Simulation summary

When monoclinic ZrO2 (P21/c) is calculated with DFT-r2SCAN (remark: doubtful: it includes the strain energy of another functional's geometry), the relative energy (fluorite-type polymorph taken as zero) is -55.77 meV per atom.
We ran BLYP on monoclinic HfO2 and found that its relative energy (fluorite-type polymorph taken as zero) is -106.3 meV per atom.
We ran DFT-PBEsol on calcium fluoride (CaF2) (P4/mmm, no. 123) and found that its relative energy (fluorite-type polymorph taken as zero) is 239.8 meV per atom.